First-principles data

formula	space group	system	theory	remark	result
As2Cu3K2Rb	#166	-	DFT-r2SCAN	-	average volume per atom 25.0 Å³/atom
monoclinic Ba<sub>2</sub>Ir<sub>2</sub>Al<sub>7</sub>Cd	P2/m	-	DFT-HSE06	-	density of states within about 0.4 eV of the Fermi energy 0.353 states/eV per atom
cubic Li<sub>2</sub>PtF<sub>6</sub>	Fm-3m	-	DFT (LDA)	doubtful	hole effective mass (harmonic mean over directions) 2.615 m0
monoclinic SrBiO<sub>3</sub>	-	(010) plane strained biaxially by +3%	r²SCAN-L	-	effective mass of electrons 0.41 m0
K2BaMnV2O8	P-3m1	-1% biaxial strain in the (11-20) plane	DFT-r2SCAN	-	effective mass of electrons 1.89 m0
rock-salt InSb	-	under an applied pressure of 1 GPa	DFT-r2SCAN	-	density of states within about 0.2 eV of the Fermi energy 0.594 states/eV per atom; avg. Fermi velocity v<sub>F</sub> 9.923 10⁵ m/s
Hf5Pd3	P4/mmm	-	PET-OMat-S (machine-learned potential)	-	Hill-averaged shear modulus G<sub>H</sub> 40.14 GPa; Young's modulus E in the Hill approximation 109.2 GPa; c<sub>11</sub> 176.3 GPa; c<sub>12</sub> 91.73 GPa; c<sub>13</sub> 117.7 GPa; c<sub>33</sub> 161.2 GPa
orthorhombic ordered AlP<sub>0.2</sub>As<sub>0.8</sub>	Imm2	-	MACE-MPA-0 (machine-learned potential)	-	Hill-averaged shear modulus G<sub>H</sub> 37.25 GPa; Young's modulus E in the Hill approximation 97.82 GPa; Poisson's ratio ν<sub>H</sub> in the Hill approximation 0.313; empirical Vickers hardness estimate 5.625 GPa; v<sub>L</sub> (polycrystal) 6.353 km s⁻¹; polycrystalline transverse sound velocity 3.315 km s⁻¹